r2SCAN meta-GGA run on MgPt5Si [P4/mmm] finished: C11 = 305 GPa, C12 = 192 GPa, C13 = 153 GPa, C33 = 301 GPa, C44 = 84.4 GPa, C66 = 134 GPa
r2SCAN+rVV10 run on Y3Bi2As [P-3m1] (remark: metallic, and in good metals electrons carry most of the heat) finished: Pugh's ratio B/G = 1.61, longitudinal sound velocity vL = 4.10 km/s, shear sound velocity = 2.39 km/s, average sound velocity = 2.65 km/s, T_Debye = 258 K, minimum lattice thermal conductivity = 0.53 W/(m·K)
r2SCAN+rVV10 run on C12H16O3S [P21] finished: 3p orbital population per S atom (occupied states) = 2.8, occupied S 3p band center relative to the valence band maximum = -4.54 eV
r2SCAN+rVV10 run on C8H5Br3FNO [P-1] finished: average net Bader charge per C atom = 0.31 e, average net Bader charge per H atom = 0.16 e, average net Bader charge per O atom = -1.19 e, average net Bader charge per N atom = -1.33 e, average net Bader charge per Br atom = -0.02 e, average net Bader charge per F atom = -0.69 e
r2SCAN+rVV10 run on CuBi2 [C2/m] finished: hyperbolic bandwidth = 0.00 eV, mean interband ε″ (800–2500 nm) = 57
r2SCAN meta-GGA run on CaLaPdPt [F-43m] finished: average net Bader charge per Ca atom = 1.35 e, average net Bader charge per La atom = 1.49 e, average net Bader charge per Pd atom = -1.20 e, average net Bader charge per Pt atom = -1.64 e
r2SCAN+rVV10 run on Cs2BeCrSe4 [Fddd] finished: volume per atom = 31.3 Å³/atom
r2SCAN+rVV10 run on C10H13NO2S [P-1] finished: average net Bader charge per C atom = -0.01 e, average net Bader charge per H atom = 0.09 e, average net Bader charge per O atom = -1.39 e, average net Bader charge per N atom = -1.41 e, average net Bader charge per S atom = 3.17 e